r2SCAN run on KInSb4 (potassium indium antimonide) (space group #62) finished: bulk modulus = 22 GPa
r2SCAN run on NaAlF4 (sodium aluminum fluoride) (space group #63) finished: electronic permittivity = 1.83